Within ωB97M-V/C-PCM//B3LYP-D4, the aqueous Si-N bond-breaking etch reaction between two HF molecules and the SiF3-NHSiH3 cluster model of SiN_x (microsolvated by 3 additional H2O, c(preassociated etchant) = 1 mol/L, associative path) (remark: this method missed its lab check) is found to have a ΔG(separated reactants → product complex) at 25 °C of -67.1 kJ mol⁻¹.

the aqueous cleavage of the V-O bond of VO(OH)2-OVO(OH)2 (a cluster model of V2O5) by HF2⁻ (3 further explicit waters, etchant at 1 mol/L, a path on which the metal first binds the new group) was studied in ωB97M-V/SMD//B3LYP-D4 (remark: this method missed its lab check; includes the metal's uptake of water; the metal may hold too few waters; forms with a further bridge, which can be much lower, were left out), where its ΔG(separated reactants → product complex) at 25 °C equals 1.1 kJ mol⁻¹.

the splitting in aqueous solution, by the F⁻ anion with the NH4⁺ cation, of the Si–N bond in the Si(OH)3-N(SiH3)2 cluster used to model silicon nitride (microsolvated by 3 additional H2O, c(preassociated etchant) = 1 mol/L, associative path) was studied in ωB97M-V/C-PCM//B3LYP-D4 (remark: this method missed its lab check), where its ΔG(separated reactants → product complex) at 25 °C equals 1.1 kJ mol⁻¹.

Within ωB97M-V/C-PCM//B3LYP-D4, the wet-etch step in which aqueous HF2⁻ breaks the In-P bond of the InP cluster model In(OH)2(H2O)-PH2 (3 additional explicit H₂O, etchant at 1 mol L⁻¹, path starting with binding of the new group at the metal center) (remark: this method missed its lab check; includes the metal's uptake of water; the metal may hold too few waters) is found to have a ΔG(separated reactants → product complex) at 25 °C of -24.4 kJ mol⁻¹.

Within ωB97M-V/C-PCM//B3LYP-D4, H2O2-mediated Sn–O bond scission in the SnO2 model cluster Sn(OH)3-OSn(OH)3 in water without cleavage of the etchant's O–O bond (3 additional explicit H₂O, etchant at 1 mol L⁻¹, path starting with binding of the new group at the metal center) (remark: this method missed its lab check; includes the metal's uptake of water; the metal may hold too few waters; forms with a further bridge, which can be much lower, were left out) is found to have a ΔG(separated reactants → product complex) at 25 °C of -29.4 kJ mol⁻¹.

the rupture of the Si–F bond in Si(OH)3-F by hydrolysis in aqueous medium with NH3 as promoter (3 additional explicit water molecules, 1 M etchant, associative mechanism) was studied in r2SCAN-D4/SMD//B3LYP-D4 (remark: this method missed its lab check), where its ΔG(separated reactants → product complex) at 25 °C equals -11.9 kJ mol⁻¹.

H3O⁺-assisted hydrolysis of SiF3–CH3 (a cluster mimicking low-k organosilica) at the Si–C bond in water (1 further explicit water, etchant at 1 mol/L, associative path) was studied in LC-ωPBE-D3(BJ)/SMD//B3LYP-D4 (remark: this method missed its lab check; a structure keeps a stray imaginary mode; with so few waters the separated reactants lie too high, so the etchant seems too reactive), where its ΔG(separated reactants → product complex) at 25 °C equals -1.5 kJ mol⁻¹.

Within PBE0-D3(BJ)/SMD//B3LYP-D4, the breaking of the Si-O bond in a cluster model of SiO2, SiF3-OSiH3, on reaction with H3PO4 in the aqueous phase (3 additional explicit water molecules, 1 M etchant, associative mechanism) (remark: this method missed its lab check) is found to have a ΔG(separated reactants → product complex) at 25 °C of 26.2 kJ mol⁻¹.

Within DLPNO-CCSD(T)/CBS//B3LYP-D4 plus ωB97M-V/SMD solvation, the aqueous cleavage of the B-N bond of B(NH2)(OH)-NHB(NH2)2 (a cluster model of boron nitride) by OH⁻ (3 additional explicit water molecules, 1 M etchant, associative mechanism) (remark: this method missed its lab check) is found to have a ΔG(separated reactants → product complex) at 25 °C of -10.5 kJ mol⁻¹.

the aqueous cleavage of the Si-C bond of Si(OH)3-C≡CH (a cluster model of a low-k film, as made or after a plasma) by HF2⁻ (3 additional explicit water molecules, 1 M etchant, associative mechanism) was studied in LC-ωPBE-D3(BJ)/SMD//B3LYP-D4 (remark: this method missed its lab check), where its ΔG(separated reactants → product complex) at 25 °C equals -54.3 kJ mol⁻¹.

water attack on cluster-modeled GeO2 (GeCl(OH)2-OGeH3) with Ge-O bond rupture in aqueous solution (extra explicit H2O: 3, medium: pure water, mechanism: associative) was studied in r2SCAN-D4/SMD//B3LYP-D4 (remark: this method missed its lab check), where its ΔG(separated reactants → product complex) at 25 °C equals 9.6 kJ mol⁻¹.

Within LC-ωPBE-D3(BJ)/SMD//B3LYP-D4, the aqueous cleavage of the Si-H bond of Si-H on the dimer of a nine-atom cage cut from Si(100) and capped with H (a cluster model of silicon) by F⁻ (3 additional explicit water molecules, 1 M etchant, associative mechanism) (remark: this method missed its lab check) is found to have a ΔG(separated reactants → product complex) at 25 °C of 9.8 kJ mol⁻¹.

the aqueous cleavage of the Si-N bond of Si(NH2)2F-NHSiH3 (a cluster model of silicon nitride) by H2O2 (keeping its O-O bond) (3 additional explicit water molecules, 1 M etchant, associative mechanism) was studied in PBE0-D3(BJ)/SMD//B3LYP-D4 (remark: this method missed its lab check), where its ΔG(separated reactants → product complex) at 25 °C equals -29.6 kJ mol⁻¹.

Within ωB97M-V/SMD//B3LYP-D4, aqueous Si–O hydrolysis (cluster: Si(OSiH3)F2-OSiH3, model for: SiO2, reagent: H2O, assisting species: H2SO4) (microsolvated by 3 additional H2O, c(preassociated etchant) = 1 mol/L, associative path) (remark: this method missed its lab check) is found to have a ΔG(separated reactants → product complex) at 25 °C of 46.0 kJ mol⁻¹.

Within ωB97M-V/C-PCM//B3LYP-D4, the aqueous cleavage of the Si-C bond of SiF3-CH2SiH3 (a cluster model of SiC or SiCO) by HF2⁻ (3 further explicit waters, etchant at 1 mol/L, associative path) (remark: this method missed its lab check) is found to have a ΔG(separated reactants → product complex) at 25 °C of -92.6 kJ mol⁻¹.

Within PBE0-D3(BJ)/SMD//B3LYP-D4, the attack of HF2⁻ in water that breaks the Si-Si dimer bond (Si(OH)-Si) of a nine-atom Si(100) cage capped with H (a silicon cluster model) (3 additional explicit water molecules, 1 M etchant, associative mechanism) (remark: this method missed its lab check) is found to have a ΔG(separated reactants → product complex) at 25 °C of -53.6 kJ mol⁻¹.

the aqueous cleavage of the Sn-O bond of Sn(OH)3-OSi(OH)3 (a cluster model of a silicate of Sn) by H2O2 (keeping its O-O bond) (3 further explicit waters, etchant at 1 mol/L, a path on which the metal first binds the new group) was studied in r2SCAN-D4/SMD//B3LYP-D4 (remark: this method missed its lab check; includes the metal's uptake of water; the metal may hold too few waters; forms with a further bridge, which can be much lower, were left out), where its ΔG(separated reactants → product complex) at 25 °C equals -20.1 kJ mol⁻¹.

Within r2SCAN-D4/SMD//B3LYP-D4, the aqueous cleavage of the Hf-O bond of Hf(OH)3-OY(OH)2(H2O) (a cluster model of doped or mixed HfO2) by HF with H3O⁺ (extra explicit H2O: 3, etchant: 1 mol/L, preassociated, pathway: metal binds incoming ligand first) (remark: this method missed its lab check; includes the metal's uptake of water; the metal may hold too few waters; forms with a further bridge, which can be much lower, were left out) is found to have a ΔG(separated reactants → product complex) at 25 °C of -179.9 kJ mol⁻¹.

the aqueous cleavage of the Zn-O bond of Zn(OH)(H2O)2-OGa(OH)2(H2O) (a cluster model of an oxide of In, Ga, Zn or Sn, such as IGZO or ITO) by HF2⁻ (3 further explicit waters, etchant at 1 mol/L, a path on which the metal first binds the new group) was studied in LC-ωPBE-D3(BJ)/SMD//B3LYP-D4 (remark: this method missed its lab check; includes the metal's uptake of water; the metal may hold too few waters; forms with a further bridge, which can be much lower, were left out), where its ΔG(separated reactants → product complex) at 25 °C equals -2.4 kJ mol⁻¹.

Within ωB97M-V/C-PCM//B3LYP-D4, the aqueous cleavage of the Si-H bond of Si(OH)2F-H by F⁻ (3 further explicit waters, etchant at 1 mol/L, associative path) (remark: this method missed its lab check) is found to have a ΔG(separated reactants → product complex) at 25 °C of -97.6 kJ mol⁻¹.

Within ωB97M-V/C-PCM//B3LYP-D4, Si nitride Si-N scission by HF (Si(NH2)(OH)2-NHSiH3 cluster, aqueous phase) (3 additional explicit water molecules, 1 M etchant, associative mechanism) (remark: this method missed its lab check) is found to have a ΔG(separated reactants → product complex) at 25 °C of -71.4 kJ mol⁻¹.

Within LC-ωPBE-D3(BJ)/SMD//B3LYP-D4, the aqueous cleavage of the Si-O bond of Si(OH)3-OSiH3 (a cluster model of SiO2) by HF with H3O⁺ (3 further explicit waters, etchant at 1 mol/L, its parts already together, associative path) (remark: this method missed its lab check) is found to have a ΔG(separated reactants → product complex) at 25 °C of 20.9 kJ mol⁻¹.

Within r2SCAN-D4/SMD//B3LYP-D4, the wet-etch step in which aqueous F⁻ breaks the Ge-Si bond of the SiGe cluster model Ge(SiH3)(OH)2-SiH3 (no further explicit waters, etchant at 1 mol/L, associative path) (remark: this method missed its lab check; with so few waters the separated reactants lie too high, so the etchant seems too reactive) is found to have a ΔG(separated reactants → product complex) at 25 °C of -40.7 kJ mol⁻¹.

the aqueous cleavage of the In-O bond of In(OH)2(H2O)-OZn(OH)(H2O)2 (a cluster model of an oxide of In, Ga, Zn or Sn, such as IGZO or ITO) by HF (3 further explicit waters, etchant at 1 mol/L, a path on which the metal first binds the new group) was studied in ωB97M-V/C-PCM//B3LYP-D4 (remark: this method missed its lab check; includes the metal's uptake of water; the metal may hold too few waters; forms with a further bridge, which can be much lower, were left out), where its ΔG(separated reactants → product complex) at 25 °C equals -8.9 kJ mol⁻¹.

Within ωB97M-V/SMD//B3LYP-D4, the aqueous cleavage of the Si-Si bond of Si(SiH3)(CH3)(OH)-SiH3 (a cluster model of silicon with carbon) by HF2⁻ (3 additional explicit water molecules, 1 M etchant, associative mechanism) (remark: this method missed its lab check) is found to have a ΔG(separated reactants → product complex) at 25 °C of -104.5 kJ mol⁻¹.

Within LC-ωPBE-D3(BJ)/SMD//B3LYP-D4, the aqueous cleavage of the Si-H bond of Si(OH)F2-H by OH⁻ (3 further explicit waters, etchant at 1 mol/L, associative path) (remark: this method missed its lab check) is found to have a ΔG(separated reactants → product complex) at 25 °C of -133.8 kJ mol⁻¹.

Within ωB97M-V/C-PCM//B3LYP-D4, the breaking of the silicon–silicon bond in SiH2(OH)-Si(SiH3)(GeH3)2 (a molecular model of SiGe) by the HF2⁻ ion in water (3 additional explicit water molecules, 1 M etchant, associative mechanism) (remark: this method missed its lab check) is found to have a ΔG(separated reactants → product complex) at 25 °C of -89.2 kJ mol⁻¹.

Within LC-ωPBE-D3(BJ)/SMD//B3LYP-D4, HF2⁻-mediated Si–N bond breaking in the Si(OH)3-N(SiH3)2 cluster model of silicon nitride in water (3 additional explicit water molecules, 1 M etchant, associative mechanism) (remark: this method missed its lab check) is found to have a ΔG(separated reactants → product complex) at 25 °C of -19.4 kJ mol⁻¹.

Within r2SCAN-D4/SMD//B3LYP-D4, Si nitride Si-N scission by HF (Si(NHSiH3)2(NH2)-NHSiH3 cluster, aqueous phase) (3 additional explicit water molecules, 1 M etchant, associative mechanism) (remark: this method missed its lab check) is found to have a ΔG(separated reactants → product complex) at 25 °C of -76.9 kJ mol⁻¹.

the aqueous cleavage of the Ge-O bond of GeF3-OSiH3 (a cluster model of SiGe's oxide) by H2O2 (keeping its O-O bond) (3 additional explicit water molecules, 1 M etchant, associative mechanism) was studied in PBE0-D3(BJ)/SMD//B3LYP-D4 (remark: this method missed its lab check), where its ΔG(separated reactants → product complex) at 25 °C equals 0.5 kJ mol⁻¹.

Si-O bond breaking (Al silicate cluster: Si(OH)3-OAl(OH)2(H2O), attacking species: H2O, solvent: water) (extra explicit H2O: 3, medium: pure water, mechanism: associative) was studied in r2SCAN-D4/SMD//B3LYP-D4 (remark: this method missed its lab check; includes the metal's uptake of water; the metal may hold too few waters; forms with a further bridge, which can be much lower, were left out), where its ΔG(separated reactants → product complex) at 25 °C equals -2.5 kJ mol⁻¹.

Within r2SCAN-D4/SMD//B3LYP-D4, Si-O scission by HF with HOAc (aqueous, SiO2 modeled as the cluster Si(OH)3-OSi(OH)3) (microsolvated by 3 additional H2O, c(preassociated etchant) = 1 mol/L, associative path) (remark: this method missed its lab check) is found to have a ΔG(separated reactants → product complex) at 25 °C of -5.2 kJ mol⁻¹.